{"compound": "GeSnO₄", "space_group": "P312", "method": "DFT (PBEsol)", "mean electron effective mass [electron masses]": 0.45}
{"compound": "sodium indium rhenium oxide NaInRe₂O₈", "space_group": "I4̄", "method": "AM05", "remark": "doubtful", "mean electron effective mass [electron masses]": 2.30}
{"compound": "strontium titanium tin oxide Sr₃Ti₂SnO₉", "space_group": "P4/mmm", "system": "[100] axis strained uniaxially by -2.4%", "method": "DFT (PBE)", "mean electron effective mass [electron masses]": 0.63}
{"compound": "Al₃As₂Sb", "space_group": "Imm2", "method": "DFT-LDA", "mean electron effective mass [electron masses]": 0.35}
{"compound": "magnesium zinc oxide Mg₃ZnO₄", "space_group": "R3̄m", "system": "-3% (0001) biaxial strain, out-of-plane dimension fixed", "method": "DFT (PBE)", "mean electron effective mass [electron masses]": 0.36}
{"compound": "AgNbO3", "space_group": "Pm-3m", "method": "AM05", "mean electron effective mass [electron masses]": 0.37}
{"compound": "In₂AlGaP₂As₂", "space_group": "Fmm2", "method": "DFT (PBEsol)", "mean electron effective mass [electron masses]": 0.07}
{"compound": "bismuth iron aluminum oxide Bi₂FeAlO₆", "space_group": "R3̄", "system": "+1% (0001) biaxial strain", "method": "DFT (PBEsol)", "remark": "doubtful", "mean electron effective mass [electron masses]": 3.53}